First-principles data

Calculations on As6 Ga1 P2 Sb7 (Pmm2, no. 25) (on the lattice of In7GaP2As6) with GGA-PBEsol yield an average DOS within approximately ±0.4 eV of the Fermi level of 0.409 states/eV per atom.

With r²SCAN, we obtain for O6 Sr2 Ta1 Zr1 (Fm$\bar{3}$m, no. 225) an average DOS within approximately ±0.2 eV of the Fermi level of 0.197 states/eV per atom, a Hill-averaged shear modulus G$_{H}$ of 86.43 GPa, a Hill-averaged Young's modulus of 223.7 GPa, a c$_{11}$ of 370.6 GPa, a c$_{12}$ of 86.41 GPa and a c$_{44}$ of 61.24 GPa.